## thermal ALD of Rh on Rh(111) from Rh(Me-amd)(CO)2, then O3, then H2, doses: 10 Pa for 2 s then 100 Pa for 10 s then 100 Pa for 10 s, with 5 s purges, Me-amd: N,N'-dimethylacetamidinate
a mean-field microkinetic model on RPBE//rev-vdW-DF2 (worse than guessing on published processes) results
remark: this model missed its lab check; depends on steps whose barriers are unknown; the model has no sink for the precursor's carbon, so any that stays limits growth; unlimited, CVD-like growth from an endless supply of gas, with solid C favoured
net GPC (Rh, 200 °C): 39 atoms/nm²
net GPC (Rh, 400 °C): 33 atoms/nm²